Simulation summary

We ran PBE on InGaO₃ in R32 (remark: doubtful) and found that its reciprocal of the direction-averaged inverse hole effective mass is 2.226 m₀.

When BaZrO₂Cl₂ in P4mm is calculated with PBE, the reciprocal of the direction-averaged inverse hole effective mass is 1.508 m₀.

We ran PBE on CdZnS₂ in Ima2 and found that its reciprocal of the direction-averaged inverse hole effective mass is 0.356 m₀.

When calcium bromide in Pnnm (lattice fixed to that of CaCl₂) is calculated with LDA, the reciprocal of the direction-averaged inverse hole effective mass is 0.645 m₀.

When SnGe₃Se₃Te in Pm (+1.8% shear deformation between [100] and [010]) is calculated with PBE (remark: doubtful: the gap is so narrow that the bands may be inverted), the reciprocal of the direction-averaged inverse hole effective mass is 0.245 m₀.

When K₂BrI in P4/mmm is calculated with r²SCAN (remark: doubtful), the reciprocal of the direction-averaged inverse hole effective mass is 0.988 m₀.

When Mo3WSe8 in Imm2 (+3.6% biaxial strain in the (010) plane, other dimensions held) is calculated with GFN1-xTB (tight binding), the reciprocal of the direction-averaged inverse hole effective mass is 0.935 m₀, the E_strain is 24.97 meV atom⁻¹ and the mean in-plane stress σ∥ (positive = tensile) is 5.300 GPa.

When ScInN₂ in P4/mmm is calculated with LAK (remark: doubtful), the reciprocal of the direction-averaged inverse hole effective mass is 0.559 m₀.

We ran LDA on monoclinic NiP2 in C2/c (+1.6% biaxial strain in the (100) plane, other dimensions held) (remark: doubtful: the k-points may have missed a band edge, or a crossing of bands) and found that its reciprocal of the direction-averaged inverse hole effective mass is 0.268 m₀.

We ran PBEsol on LuAgS2 in I41/amd (-1.6% biaxial strain in the (100) plane) and found that its reciprocal of the direction-averaged inverse hole effective mass is 0.421 m₀, its E_strain is 4.433 meV atom⁻¹ and its mean in-plane stress σ∥ (positive = tensile) is -2.299 GPa.

We ran SCAN on Mg₄HfSiO₈ in F-43m and found that its reciprocal of the direction-averaged inverse hole effective mass is 2.669 m₀.

When zirconium titanate in P-4m2 (lattice fixed to that of GeTiO₄) is calculated with PBE, the reciprocal of the direction-averaged inverse hole effective mass is 1.174 m₀.